Computed values

r2SCAN meta-GGA run on Y3Mg3CuSn2 [P-62m] finished: Sn 5p orbital occupancy per atom = 3.6, barycentre of the filled part of the Sn 5p band referenced to the Fermi energy = -2.42 eV
r2SCAN meta-GGA run on intermetallic AgIn₂Sn [#123] finished: Sn 5s orbital occupancy per atom = 1.6, barycentre of the filled part of the Sn 5s band referenced to the Fermi energy = -6.40 eV, Sn 5p orbital occupancy per atom = 2.2, barycentre of the filled part of the Sn 5p band referenced to the Fermi energy = -3.31 eV
r2SCAN meta-GGA run on intermetallic SrAg₂In₂ [#62] finished: Ag 4d orbital occupancy per atom = 9.8, barycentre of the filled part of the Ag 4d band referenced to the Fermi energy = -5.10 eV, In 5s orbital occupancy per atom = 1.4, barycentre of the filled part of the In 5s band referenced to the Fermi energy = -5.45 eV, In 5p orbital occupancy per atom = 2.6, barycentre of the filled part of the In 5p band referenced to the Fermi energy = -2.34 eV
r2SCAN+rVV10 run on Sr₈As₅S [#82] finished: As 4s orbital occupancy per atom = 1.8, barycentre of the filled part of the As 4s band referenced to the Fermi energy = -9.03 eV, As 4p orbital occupancy per atom = 4.9, barycentre of the filled part of the As 4p band referenced to the Fermi energy = -0.91 eV, S 3p orbital occupancy per atom = 5.4, barycentre of the filled part of the S 3p band referenced to the Fermi energy = -2.68 eV
r2SCAN meta-GGA run on Cs3Eu(AsO4)2 [P21/m] finished: Cs 5p orbital occupancy per atom = 5.9, occupied Cs 5p band centre relative to the VBM = -6.63 eV, Eu 5d orbital occupancy per atom = 1.2, occupied Eu 5d band centre relative to the VBM = -3.17 eV, Eu 4f orbital occupancy per atom = 6.2, occupied Eu 4f band centre relative to the VBM = -0.81 eV
r2SCAN meta-GGA run on VPtGe (vanadium platinum germanide) [#11] finished: V 3d orbital occupancy per atom = 4.0, barycentre of the filled part of the V 3d band referenced to the Fermi energy = -1.96 eV, Pt 5d orbital occupancy per atom = 8.9, barycentre of the filled part of the Pt 5d band referenced to the Fermi energy = -4.12 eV, Ge 4s orbital occupancy per atom = 1.4, barycentre of the filled part of the Ge 4s band referenced to the Fermi energy = -9.64 eV
r2SCAN meta-GGA run on Ni₄GaP (nickel gallium phosphide) [#26] finished: Ni 3d orbital occupancy per atom = 8.9, barycentre of the filled part of the Ni 3d band referenced to the Fermi energy = -2.30 eV, Ga 4s orbital occupancy per atom = 1.3, barycentre of the filled part of the Ga 4s band referenced to the Fermi energy = -7.73 eV, Ga 4p orbital occupancy per atom = 2.6, barycentre of the filled part of the Ga 4p band referenced to the Fermi energy = -4.05 eV
r2SCAN meta-GGA run on intermetallic Y₄Au₅In [#123] finished: Y 4d orbital occupancy per atom = 2.1, barycentre of the filled part of the Y 4d band referenced to the Fermi energy = -2.75 eV, Au 5d orbital occupancy per atom = 9.6, barycentre of the filled part of the Au 5d band referenced to the Fermi energy = -4.99 eV, In 5s orbital occupancy per atom = 1.4, barycentre of the filled part of the In 5s band referenced to the Fermi energy = -5.14 eV
r2SCAN meta-GGA run on intermetallic Sr₃Pt₈Ga [#160] finished: Pt 5d orbital occupancy per atom = 9.1, barycentre of the filled part of the Pt 5d band referenced to the Fermi energy = -3.15 eV, Ga 4s orbital occupancy per atom = 1.6, barycentre of the filled part of the Ga 4s band referenced to the Fermi energy = -5.54 eV, Ga 4p orbital occupancy per atom = 1.9, barycentre of the filled part of the Ga 4p band referenced to the Fermi energy = -3.69 eV
r2SCAN meta-GGA run on CsHgAsO₄ [#2] finished: Cs 5p orbital occupancy per atom = 6.0, occupied Cs 5p band centre relative to the VBM = -6.54 eV, Hg 5d orbital occupancy per atom = 9.8, occupied Hg 5d band centre relative to the VBM = -5.09 eV, As 4s orbital occupancy per atom = 0.5, occupied As 4s band centre relative to the VBM = -8.20 eV
r2SCAN meta-GGA run on Sc₄TiTa₃N₈ (scandium titanium tantalum nitride) [#166] finished: Sc 3d orbital occupancy per atom = 1.6, barycentre of the filled part of the Sc 3d band referenced to the Fermi energy = -4.40 eV, Ti 3d orbital occupancy per atom = 2.5, barycentre of the filled part of the Ti 3d band referenced to the Fermi energy = -3.61 eV, Ta 5d orbital occupancy per atom = 3.1, barycentre of the filled part of the Ta 5d band referenced to the Fermi energy = -4.70 eV
r2SCAN meta-GGA run on La₂Fe₁₄B (lanthanum iron boride) [#136] finished: La 5d orbital occupancy per atom = 2.6, barycentre of the filled part of the La 5d band referenced to the Fermi energy = -2.18 eV, La 4f orbital occupancy per atom = 0.2, barycentre of the filled part of the La 4f band referenced to the Fermi energy = -1.52 eV, Fe 3d orbital occupancy per atom = 6.7, barycentre of the filled part of the Fe 3d band referenced to the Fermi energy = -2.45 eV